pyridine adsorbed on Si(111), with one F on each top Si atom, molecularly adsorbed at 0.87 per nm² by r2SCAN+rVV10 (remark: an idealized termination) => adsorption-induced vacuum level shift -1.94 eV